A surface Y atom (bonded to 5 O, and to 2 O of the adsorbate; 1.1 Å below the adsorbate-free surface's top heavy atom) beside reacted hexafluoroacetylacetone (enol) (split into C5HF6O2 (on Y) and H (on O)) on (111)-oriented bixbyite Y2O3 with a bare surface (coverage = 0.52/nm2) was studied in HSE06 ΔSCF on r2SCAN+rVV10 geometries (remark: its lab check passed, but had no case like this; its calibration, in a metal, may not carry over; other products may be lower; less sure for a transition metal in a compound), where its Y 3d5/2 core-level binding energy (CLBE, from the surface's pre-adsorption vacuum level, aligned to one measured peak) equals 161.20 eV.